* isolated Mn adatom on monolayer WS2 under 3% biaxial tensile strain: r2SCAN+rVV10 (remark: may depend on the cell and k-mesh; functionals disagree on its spin) distance to the nearest S atom (at its lowest site) 2.55 Å, height above the clean surface's outermost atom (at its lowest site) 1.67 Å, Bader charge (at its lowest site) 0.76 e, magnitude of its Hirshfeld spin moment (at its lowest site) 5.40 μB